Calculated properties

crystal; symmetry; method; result
CsBaSi₂NH₆F₂₂; P1; HSE06; calculated band gap 6.90 eV
RhIr₂S₅; P1̄; r²SCAN+rVV10; "density 8.56 g/cm³; cohesive energy 5.00 eV/atom; states at Fermi level 0.363 per eV per atom"